DFT results

Task: estimate the r²SCAN result for glide by [001] on the (110) slip plane of NiAl (#221) (ε_⊥ = +3% (tension positive), energies as enthalpies at the resulting constant normal stress) (remark: not checked against measurements).
Answer: unstable stacking fault energy γ_usf with in-plane relaxation also allowed 670 mJ/m² and fractional slip displacement at the energy maximum, with lateral as well as normal relaxation 0.3

Task: estimate the r²SCAN result for 1/2[1-10](111) slip in InAs (#216) (shuffle plane, p-type with a carrier density of 2×10²⁰ cm⁻³) (remark: not checked against measurements).
Answer: γ_usf with in-plane atomic positions held fixed and relaxation along the plane normal 866 mJ/m², u_max/u_slip on the γ-line, with relaxation only perpendicular to the slip plane 0.5 and maximum restoring stress, relaxation along the plane normal only 6.75 GPa

Task: estimate the r²SCAN result for slip by 1/6[11-2] on (111) in BN (F-43m) (in the glide set, with 2×10²⁰ free electrons per cm³) (remark: not checked against measurements).
Answer: γ_usf with in-plane atomic positions held fixed and relaxation along the plane normal 3537 mJ/m², u_max/u_slip on the γ-line, with relaxation only perpendicular to the slip plane 0.5, maximum restoring stress, relaxation along the plane normal only 78.27 GPa and generalised stacking fault energy at complete slip, with relaxation restricted to the normal direction 218 mJ/m²

Task: estimate the r²SCAN result for 1/3[1-100](0001) slip in InP (#186) (glide set) (remark: not checked against measurements).
Answer: γ_usf with in-plane atomic positions held fixed and relaxation along the plane normal 1099 mJ/m², u_max/u_slip on the γ-line, with relaxation only perpendicular to the slip plane 0.5, maximum restoring stress, relaxation along the plane normal only 14.97 GPa and generalised stacking fault energy at complete slip, with relaxation restricted to the normal direction -8.4 mJ/m²

Q: What does r²SCAN give for 1/2[1-10](111) slip in C (#227) (shuffle plane, p-type with a carrier density of 10×10²⁰ cm⁻³) (remark: not checked against measurements)?
A: The unstable stacking fault energy γ_usf with in-plane relaxation also allowed is 8620 mJ/m² and the fractional slip displacement at the energy maximum, with lateral as well as normal relaxation is 0.5.

Q: What does PBEsol on r2SCAN geometries give for 1/2[1-10](110) slip in AlAs (#216) (remark: not checked against measurements)?
A: The unstable stacking fault energy γ_usf with in-plane relaxation also allowed is 1221 mJ/m².

Q: What does LDA on r2SCAN geometries give for slip by 1/2[1-10] on (111) in GaAs (F-43m) (in the glide set) (remark: not checked against measurements)?
A: The γ_usf with in-plane atomic positions held fixed and relaxation along the plane normal is 3509 mJ/m².

Q: What does r²SCAN give for slip by [001] on (110) in GeO2 (P42/mnm) (between atomic planes 0.70 Å apart) (remark: not checked against measurements)?
A: The γ_usf with in-plane atomic positions held fixed and relaxation along the plane normal is 2160 mJ/m², the u_max/u_slip on the γ-line, with relaxation only perpendicular to the slip plane is 0.5 and the maximum restoring stress, relaxation along the plane normal only is 33.07 GPa.

Q: What does HSE06 on r2SCAN geometries give for slip by 1/6[11-2] on (111) in SiC (F-43m) (in the glide set, under 2% tensile biaxial strain in the plane) (remark: not checked against measurements)?
A: The γ_usf with in-plane atomic positions held fixed and relaxation along the plane normal is 2816 mJ/m² and the generalised stacking fault energy at complete slip, with relaxation restricted to the normal direction is 26.9 mJ/m².

Task: estimate the r²SCAN result for 1/2[1-10](111) slip in GaP (#216) (glide set) (remark: not checked against measurements).
Answer: unstable stacking fault energy γ_usf with in-plane relaxation also allowed 1437 mJ/m² and fractional slip displacement at the energy maximum, with lateral as well as normal relaxation 0.75

Q: What does PBEsol on r2SCAN geometries give for slip by 1/2[1-10] on (110) in TiC (Fm-3m) (remark: not checked against measurements)?
A: The γ_usf with in-plane atomic positions held fixed and relaxation along the plane normal is 2627 mJ/m².

Task: estimate the r²SCAN result for 1/3[-12-10](10-10) slip in GaN (#186) (cut at d = 1.79 Å, normal strain ε_⊥ = −3% (tension positive), with the work term of the constant normal stress included) (remark: not checked against measurements).
Answer: γ_usf with in-plane atomic positions held fixed and relaxation along the plane normal 2738 mJ/m², u_max/u_slip on the γ-line, with relaxation only perpendicular to the slip plane 0.5 and maximum restoring stress, relaxation along the plane normal only 28.21 GPa

Task: estimate the HSE06 on r2SCAN geometries result for 1/3[-12-10](10-10) slip in ZnO (#186) (cut between planes with d = 1.87 Å, electron carrier density 10×10²⁰ cm⁻³) (remark: not checked against measurements).
Answer: γ_usf with in-plane atomic positions held fixed and relaxation along the plane normal 1174 mJ/m²

Task: estimate the r²SCAN result for 1/2[1-11](110) slip in RuTi (#221) (remark: not checked against measurements).
Answer: γ_usf with in-plane atomic positions held fixed and relaxation along the plane normal 1914 mJ/m², u_max/u_slip on the γ-line, with relaxation only perpendicular to the slip plane 0.58, maximum restoring stress, relaxation along the plane normal only 21.90 GPa and generalised stacking fault energy at complete slip, with relaxation restricted to the normal direction 1384 mJ/m²